Calculated properties

| compound | system | functional | remark | result |
|---|---|---|---|---|
| elementary step SiCl₄* → SiCl₃* + Cl* on Si-terminated MoSi₂(101̄1) (hexagonal phase) | - | harmonic transition-state theory on optB88-vdW//rev-vdW-DF2 | the same calculation in rev-vdW-DF2 missed its lab check on barriers | log10(k_1/s⁻¹), forward step, T = 200 °C 3.3; log10(k_1/s⁻¹), forward step, T = 300 °C 4.9; log10(k_1/s⁻¹), forward step, T = 400 °C 6.0; log10 k_b (s⁻¹ per site, unit coverages) at 300 °C -1.5; common logarithm of the reaction probability per molecule striking the surface from the gas at 300 °C -6.5 |
| decomposition of surface-bound CCHCHCHC(C)CHC to surface-bound CCHC(C)CHCHCC and H on Ru(0001) with 3.9 coadsorbed CO per nm² | 1.02 nm² surface supercell | harmonic transition-state theory on rev-vdW-DF2 | this method missed its lab check on clean surfaces' barriers; the barrier may be too high, as the path starts above the reactants' lowest state | log10(k_1/s⁻¹), forward step, T = 200 °C -1.7; log10(k_1/s⁻¹), forward step, T = 300 °C 1.0; log10(k_1/s⁻¹), forward step, T = 400 °C 2.9; log10 k_b (s⁻¹ per site, unit coverages) at 300 °C 4.4 |
| the reaction N2O* → N2* + O* on Ir(111) | - | harmonic transition-state theory on r²SCAN+rVV10//rev-vdW-DF2 | the same calculation in rev-vdW-DF2 missed its lab check on barriers | log10(k_1/s⁻¹), forward step, T = 200 °C 12.7; log10(k_1/s⁻¹), forward step, T = 300 °C 12.8; log10(k_1/s⁻¹), forward step, T = 400 °C 12.9; log10 k_b (s⁻¹ per site, unit coverages) at 300 °C -9.4; common logarithm of the reaction probability per molecule striking the surface from the gas at 300 °C 0.0 |
| dissociation of adsorbed SiH₃OH into adsorbed SiH₃ and adsorbed OH on the Ru/Si-terminated (110) surface of CsCl-type RuSi | - | harmonic transition-state theory on optB88-vdW//rev-vdW-DF2 | the same calculation in rev-vdW-DF2 missed its lab check on barriers; it probably has a faster way to split | log10(k_1/s⁻¹), forward step, T = 200 °C 3.7; log10(k_1/s⁻¹), forward step, T = 300 °C 5.3; log10(k_1/s⁻¹), forward step, T = 400 °C 6.3; log10 k_b (s⁻¹ per site, unit coverages) at 300 °C 9.0; common logarithm of the reaction probability per molecule striking the surface from the gas at 300 °C 0.0 |
| the reaction Ti(C2H5)F3* → TiF3* + C2H5* on Al-terminated γ-TiAl(110) | - | harmonic transition-state theory on optB88-vdW//rev-vdW-DF2 | the same calculation in rev-vdW-DF2 missed its lab check on barriers | log10(k_1/s⁻¹), forward step, T = 200 °C 3.4; log10(k_1/s⁻¹), forward step, T = 300 °C 5.2; log10(k_1/s⁻¹), forward step, T = 400 °C 6.5; log10 k_b (s⁻¹ per site, unit coverages) at 300 °C 9.3 |
| the reaction CH2CN* → CHCN* + H* on Mo(110) | - | harmonic transition-state theory on RPBE//rev-vdW-DF2 | - | log10(k_1/s⁻¹), forward step, T = 200 °C 6.3; log10(k_1/s⁻¹), forward step, T = 300 °C 7.5; log10(k_1/s⁻¹), forward step, T = 400 °C 8.3; log10 k_b (s⁻¹ per site, unit coverages) at 300 °C 4.8 |
| Al(C₂H₅)₂Br* → Al(C₂H₅)Br* + C₂H₅* on Al/Sc-terminated Al₃Sc(111) | - | harmonic transition-state theory on RPBE//rev-vdW-DF2 | - | log10(k_1/s⁻¹), forward step, T = 200 °C 5.4; log10(k_1/s⁻¹), forward step, T = 300 °C 6.6; log10(k_1/s⁻¹), forward step, T = 400 °C 7.4; log10 k_b (s⁻¹ per site, unit coverages) at 300 °C 6.2; common logarithm of the reaction probability per molecule striking the surface from the gas at 300 °C -6.5 |
| CH₃C(C)N(ads) → CH₂C(C)N(ads) + H(ads) on Al-terminated Al₃Ta(110) | - | harmonic transition-state theory on RPBE//rev-vdW-DF2 | - | log10(k_1/s⁻¹), forward step, T = 200 °C -3.4; log10(k_1/s⁻¹), forward step, T = 300 °C -0.7; log10(k_1/s⁻¹), forward step, T = 400 °C 1.3; log10 k_b (s⁻¹ per site, unit coverages) at 300 °C 7.1 |
| SiF₃(ads) → SiF₂(ads) + F(ads) on the Rh(111) surface | - | harmonic transition-state theory on optB88-vdW//rev-vdW-DF2 | the same calculation in rev-vdW-DF2 missed its lab check on barriers | log10(k_1/s⁻¹), forward step, T = 200 °C -1.8; log10(k_1/s⁻¹), forward step, T = 300 °C 0.8; log10(k_1/s⁻¹), forward step, T = 400 °C 2.6; log10 k_b (s⁻¹ per site, unit coverages) at 300 °C 9.7 |
| CH₂N* -> HCN* + H* on IrSi(011) with Si termination, in the b < a < c setting | - | harmonic transition-state theory on optB88-vdW//rev-vdW-DF2 | the same calculation in rev-vdW-DF2 missed its lab check on barriers | log10(k_1/s⁻¹), forward step, T = 200 °C -0.1; log10(k_1/s⁻¹), forward step, T = 300 °C 1.9; log10(k_1/s⁻¹), forward step, T = 400 °C 3.3; log10 k_b (s⁻¹ per site, unit coverages) at 300 °C 4.2 |
| reaction TiCl* → Ti* + Cl* on Si-terminated TiSi(210) (axes b < c < a) | - | harmonic transition-state theory on RPBE//rev-vdW-DF2 | the saddle has no imaginary mode on a rigid slab | log10(k_1/s⁻¹), forward step, T = 200 °C 2.1; log10(k_1/s⁻¹), forward step, T = 300 °C 4.2; log10(k_1/s⁻¹), forward step, T = 400 °C 5.6 |
| the reaction CH3CH2CH2C* → CH3CH2CHC* + H* on Si-terminated ZrSi2(021) (axes c < a < b) | - | harmonic transition-state theory on optB88-vdW//rev-vdW-DF2 | the same calculation in rev-vdW-DF2 missed its lab check on barriers | log10(k_1/s⁻¹), forward step, T = 200 °C 5.7; log10(k_1/s⁻¹), forward step, T = 300 °C 6.9; log10(k_1/s⁻¹), forward step, T = 400 °C 7.7; log10 k_b (s⁻¹ per site, unit coverages) at 300 °C 6.5 |